First-principles data

When SrSnTeO6 in P312, no. 149 is calculated with r²SCAN (remark: signs depend on the cell's orientation), the 22 component of the linear electro-optic tensor r is -0.11 pm/V and the 41 component of the linear electro-optic tensor r is 0.02 pm/V.